Calculations on amorphous GeSiS (atomic ratio Ge:Si:S = 22:44:34) with r2SCAN+rVV10 (remark: a learned potential made the glass) yield an isochoric specific heat capacity from harmonic phonons at 100 K of 0.276 kJ/(kg K), an isochoric specific heat capacity from harmonic phonons at 150 K of 0.385 kJ/(kg K), an isochoric specific heat capacity from harmonic phonons at 200 K of 0.459 kJ/(kg K), an isochoric specific heat capacity from harmonic phonons at 250 K of 0.507 kJ/(kg K), an isochoric specific heat capacity from harmonic phonons at 300 K of 0.540 kJ/(kg K) and an isochoric specific heat capacity from harmonic phonons at 400 K of 0.577 kJ/(kg K).
With r2SCAN+rVV10, we obtain for amorphous Si–Sr–O (23.1 at.% Si, 15.4 at.% Sr and 61.5 at.% O) (remark: a learned potential made the glass) a specific mass of 3.40 g/cm3.